strontium-doped Hf0.5Zr0.5O2 in the polar Pca2_1 phase, Sr on 3.12% of cation sites with compensating V_O on 1.56% of O sites, on a (001) polar-phase template at 0% epitaxial strain, in its own energetically favored orientation, one Zr16Hf15SrO63 quasirandom configuration by DFT (r2SCAN) (remark: not checked against measurements) => energy relative to the polar Pca21 film 0.0 meV per formula unit
gadolinium-doped Hf0.5Zr0.5O2 in the polar Pca2_1 phase, Gd on 12.5% of cation sites with compensating V_O on 3.12% of O sites, on a (111) polar-phase template at -2% epitaxial strain, in its own energetically favored orientation, one Hf14Zr14Gd4O62 quasirandom configuration by DFT (LDA) (remark: not checked against measurements) => energy relative to the polar Pca21 film -0.3 meV per formula unit